Calculated properties

α-cristobalite SiO2(101) surface with 4.9 single silanol groups per nm², Sc atom (in C10H10O3Sc; bonded to 6 C, and to 2 O of the surface) of the adsorbed product of the step O-Sc(C5H5)2* + O3 → O-Sc(C5H5)(C5H5O3)* (earlier: ScCp3 binds at O-H and loses Cp as CpH), surface coverage 0.61 nm⁻²; r2SCAN ΔSCF on r2SCAN+rVV10 geometries (remark: not checked against measurements; the product may have lower forms; less sure for a transition metal in a compound); core-level Sc 2p3/2 binding-energy shift (relative to Sc bonded to 15 C in gaseous ScCp3): 0.07 eV; initial-state part of the Sc 2p3/2 shift (relative to Sc bonded to 15 C in gaseous ScCp3): 0.10 eV; final-state (screening) part of the Sc 2p3/2 shift (relative to Sc bonded to 15 C in gaseous ScCp3): -0.03 eV